| Formula | Symmetry | System | Method | Remark | Result |
|---|---|---|---|---|---|
| CuCd2AlTe4 | I-42m | - | AM05 | - | hole effective mass m_h* harmonically averaged over directions 0.219 m₀ |
| C4Br4S3 | P-1, no. 2 | - | LDA | doubtful | hole effective mass m_h* harmonically averaged over directions 3.579 m₀ |
| C18H10Cl2O2Se2 | P-1, no. 2 | - | rVV10 | doubtful | hole effective mass m_h* harmonically averaged over directions 4.808 m₀ |
| Rb3AlF6 | I4/mmm | - | vdW-DF-cx | doubtful | hole effective mass m_h* harmonically averaged over directions 6.512 m₀ |
| cytosine monohydrate (C4H7N3O2) | - | - | r²SCAN+rVV10 | - | hole effective mass m_h* harmonically averaged over directions 4.284 m₀ |
| Ta2MoO8 | Cmm2, no. 35 | under +4.5% shear between [010] and [001] | SCAN | doubtful: the cells may differ in a second way, such as a distortion that only some of them made, so their differences needn't come from the stated change | hole effective mass m_h* harmonically averaged over directions 2.260 m₀; elastic strain energy 2.847 meV/atom |
| La2ScAlSe6 | Fm-3m, no. 225 | - | AM05 | - | hole effective mass m_h* harmonically averaged over directions 0.407 m₀ |
| AgLi2PSe4 | I-42m, no. 121 | - | PBEsol | - | hole effective mass m_h* harmonically averaged over directions 0.961 m₀ |
| Sc3YSe3S3 | R3, no. 146 | - | r2SCAN | - | hole effective mass m_h* harmonically averaged over directions 0.554 m₀ |
| TeAsBr | P3m1, no. 156 | at the lattice parameters of TeAsI | LDA | - | hole effective mass m_h* harmonically averaged over directions 0.982 m₀ |
| Pb3CdSe2Te2 | R-3m, no. 166 | +0.75% (11-20) biaxial strain | r2SCAN | - | hole effective mass m_h* harmonically averaged over directions 0.348 m₀; elastic strain energy 0.607 meV/atom; average in-plane stress (tensile positive) 0.468 GPa |
| BaPbSnO4 | Cmc21, no. 36 | - | GAM | - | hole effective mass m_h* harmonically averaged over directions 1.536 m₀ |